Calculated properties

LiSrAs (P-62m) by r2SCAN => net magnetization 0.00 Bohr magnetons per atom
KNaS (P-43m) by HSEsol => net magnetization 0.00 Bohr magnetons per atom
W<sub>4</sub>Fe<sub>3</sub>Co<sub>2</sub>Si<sub>3</sub> (Amm2) by r2SCAN => net magnetization 0.62 Bohr magnetons per atom
Nd<sub>2</sub>Fe<sub>14</sub>Co<sub>3</sub>C<sub>3</sub> (R-3m) by r2SCAN (remark: 4f moments left out) => net magnetization 1.90 Bohr magnetons per atom